Simulation summary

We ran PBEsol on HSE06 bands+SOC on wurtzite SiGe in P63mc (at 6 GPa) and found that its electron mobility averaged over all directions at 300 K is 642.2 cm²/(V s), its basal-plane electron mobility at 300 K is 874.2 cm²/(V s) and its electron mobility along the c axis at 300 K is 178.2 cm²/(V s). We ran PBEsol on HSE06 bands+SOC on CuPt-ordered GaP0.5As0.5 (biaxial ε_∥ = +1%, (0001) plane) and found that its electron mobility averaged over all directions at 300 K is 1676 cm²/(V s), its average in-plane electron mobility at 300 K (strain plane) is 2015 cm²/(V s), its directionally averaged hole mobility at 300 K is 318.5 cm²/(V s), its μ_p (∥ strained plane, avg., 300 K) is 354.2 cm²/(V s) and its hole mobility perpendicular to the strained plane at 300 K is 246.9 cm²/(V s). In experiments on GaP0.5As0.5 (alloy, F-43m), the electron mobility is 250 cm²/(V s) (single crystal, film, 1.5e+17 carriers per cm³, 300 K, epitaxial, n-type, Se, Te or Sn doped). We ran PBEsol on HSE06 bands+SOC on AlBN2 in Pmn2_1 (biaxial ε_∥ = +2%, (100) plane) and found that its electron mobility averaged over all directions at 300 K is 223.1 cm²/(V s), its average in-plane electron mobility at 300 K (strain plane) is 232.1 cm²/(V s), its μ_e at 300 K (⊥ strained plane) is 205.1 cm²/(V s), its directionally averaged hole mobility at 300 K is 66.65 cm²/(V s), its μ_p (∥ strained plane, avg., 300 K) is 23.87 cm²/(V s) and its hole mobility perpendicular to the strained plane at 300 K is 152.2 cm²/(V s). When ZnMoN2 in P63/mmc (-0.5% biaxial strain in the (0001) plane) is calculated with PBEsol on HSE06 bands+SOC, the electron mobility averaged over all directions at 300 K is 101.8 cm²/(V s), the average in-plane electron mobility at 300 K (strain plane) is 90.00 cm²/(V s), the μ_e at 300 K (⊥ strained plane) is 125.3 cm²/(V s), the directionally averaged hole mobility at 300 K is 67.68 cm²/(V s), the μ_p (∥ strained plane, avg., 300 K) is 66.74 cm²/(V s) and the hole mobility perpendicular to the strained plane at 300 K is 69.57 cm²/(V s). We ran PBEsol on HSE06 bands+SOC on BSi2P in I-42d (remark: doubtful) and found that its electron mobility averaged over all directions at 300 K is 902.2 cm²/(V s), its basal-plane electron mobility at 300 K is 1268 cm²/(V s), its electron mobility along the c axis at 300 K is 169.6 cm²/(V s), its μ_e along the stress axis at 300 K is 1268 cm²/(V s), its μ_n (⊥ stress, avg., 300 K) is 719.0 cm²/(V s) and its directionally averaged hole mobility at 300 K is 682.7 cm²/(V s). When ordered BeSe0.5Te0.5 in P-4m2 is calculated with PBEsol on HSE06 bands+SOC, the electron mobility averaged over all directions at 300 K is 545.5 cm²/(V s), the basal-plane electron mobility at 300 K is 639.6 cm²/(V s), the electron mobility along the c axis at 300 K is 357.3 cm²/(V s), the directionally averaged hole mobility at 300 K is 473.4 cm²/(V s), the hole mobility in the ab plane at 300 K is 516.5 cm²/(V s) and the hole drift mobility μ_p (∥ c, T = 300 K) is 387.3 cm²/(V s). When AlGa3N3P in R3m (biaxial ε_∥ = +1%, (0001) plane) is calculated with PBEsol on HSE06 bands+SOC, the electron mobility averaged over all directions at 300 K is 1092 cm²/(V s), the average in-plane electron mobility at 300 K (strain plane) is 1037 cm²/(V s), the μ_e at 300 K (⊥ strained plane) is 1201 cm²/(V s), the directionally averaged hole mobility at 300 K is 55.52 cm²/(V s), the μ_p (∥ strained plane, avg., 300 K) is 66.33 cm²/(V s) and the hole mobility perpendicular to the strained plane at 300 K is 33.91 cm²/(V s). We ran PBEsol on HSE06 bands+SOC on YScAlN3 in P3m1 (+0.8% uniaxial strain along [1-100]) and found that its electron mobility averaged over all directions at 300 K is 510.1 cm²/(V s), its μ_e along the stress axis at 300 K is 511.1 cm²/(V s), its μ_n (⊥ stress, avg., 300 K) is 509.7 cm²/(V s), its directionally averaged hole mobility at 300 K is 330.9 cm²/(V s), its hole mobility along the stress direction at 300 K is 229.4 cm²/(V s) and its μ_p (⊥ stress, avg., 300 K) is 381.6 cm²/(V s). When NaSe (sodium diselenide) in R3m is calculated with PBEsol on HSE06 bands+SOC, the electron mobility averaged over all directions at 300 K is 76.03 cm²/(V s), the basal-plane electron mobility at 300 K is 61.74 cm²/(V s) and the electron mobility along the c axis at 300 K is 104.6 cm²/(V s). We ran PBEsol on HSE06 bands+SOC on ZrMgN2 in I4_1/amd (biaxial ε_∥ = -3%, (001) plane) and found that its electron mobility averaged over all directions at 300 K is 386.3 cm²/(V s), its average in-plane electron mobility at 300 K (strain plane) is 529.3 cm²/(V s), its μ_e at 300 K (⊥ strained plane) is 100.1 cm²/(V s), its directionally averaged hole mobility at 300 K is 133.0 cm²/(V s), its μ_p (∥ strained plane, avg., 300 K) is 177.1 cm²/(V s) and its hole mobility perpendicular to the strained plane at 300 K is 44.74 cm²/(V s). When ordered AlP0.75Sb0.25 in Amm2 (-1% uniaxial strain parallel to [100]) is calculated with PBEsol on HSE06 bands+SOC, the electron mobility averaged over all directions at 300 K is 609.1 cm²/(V s), the μ_e along the stress axis at 300 K is 487.3 cm²/(V s), the μ_n (⊥ stress, avg., 300 K) is 670.0 cm²/(V s), the directionally averaged hole mobility at 300 K is 300.1 cm²/(V s), the hole mobility along the stress direction at 300 K is 649.5 cm²/(V s) and the μ_p (⊥ stress, avg., 300 K) is 125.5 cm²/(V s). When B4N3P in Cm is calculated with PBEsol on HSE06 bands+SOC, the electron mobility averaged over all directions at 300 K is 540.8 cm²/(V s), the average in-plane electron mobility at 300 K (strain plane) is 659.2 cm²/(V s), the μ_e at 300 K (⊥ strained plane) is 303.9 cm²/(V s), the directionally averaged hole mobility at 300 K is 388.0 cm²/(V s), the μ_p (∥ strained plane, avg., 300 K) is 461.7 cm²/(V s) and the hole mobility perpendicular to the strained plane at 300 K is 240.7 cm²/(V s). We ran PBEsol on HSE06 bands+SOC on B3N2P in I-4m2 and found that its electron mobility averaged over all directions at 300 K is 487.6 cm²/(V s), its basal-plane electron mobility at 300 K is 447.7 cm²/(V s), its electron mobility along the c axis at 300 K is 567.2 cm²/(V s), its directionally averaged hole mobility at 300 K is 167.7 cm²/(V s), its hole mobility in the ab plane at 300 K is 207.9 cm²/(V s) and its hole drift mobility μ_p (∥ c, T = 300 K) is 87.30 cm²/(V s). When AlInN2 in Pmn21 is calculated with PBEsol on HSE06 bands+SOC, the electron mobility averaged over all directions at 300 K is 650.6 cm²/(V s) and the directionally averaged hole mobility at 300 K is 42.63 cm²/(V s). We ran PBEsol on HSE06 bands+SOC on ordered Ge0.25Si0.75 in Pmmn (remark: doubtful) and found that its electron mobility averaged over all directions at 300 K is 725.0 cm²/(V s), its average in-plane electron mobility at 300 K (strain plane) is 716.1 cm²/(V s), its μ_e at 300 K (⊥ strained plane) is 742.9 cm²/(V s), its directionally averaged hole mobility at 300 K is 1052 cm²/(V s), its μ_p (∥ strained plane, avg., 300 K) is 1060 cm²/(V s) and its hole mobility perpendicular to the strained plane at 300 K is 1034 cm²/(V s). When InGaSSe in Cm (-0.75% biaxial strain in the (001) plane) is calculated with PBEsol on HSE06 bands+SOC, the electron mobility averaged over all directions at 300 K is 186.1 cm²/(V s), the average in-plane electron mobility at 300 K (strain plane) is 208.5 cm²/(V s), the μ_e at 300 K (⊥ strained plane) is 141.2 cm²/(V s), the directionally averaged hole mobility at 300 K is 59.43 cm²/(V s), the μ_p (∥ strained plane, avg., 300 K) is 77.17 cm²/(V s) and the hole mobility perpendicular to the strained plane at 300 K is 23.95 cm²/(V s).